DFT results

Compound & System & Functional & Remark & E$_{t}$ − E$_{v}$ (0/-1), a-In$_{3}$GaZn$_{2}$O$_{8}$ [eV] \\
\hline
interstitial Cl atom in the vicinity of the a-HfO$_{2}$/a-In$_{3}$GaZn$_{2}$O$_{8}$ interface & d = 0.3 Å into a-In$_{3}$GaZn$_{2}$O$_{8}$ (interface 2), coordination 1 O + 1 Zn for charge +1 and 2 Hf + 1 Zn for charge -1 & TASK & one site in one model; one charge is only metastable; the glass itself may hold the carrier; includes a wider rearrangement of the stack; the defect moves or rebonds away from this site; not converged with the cell's size; the same calculation in HSE06 missed its lab check & -0.19 \\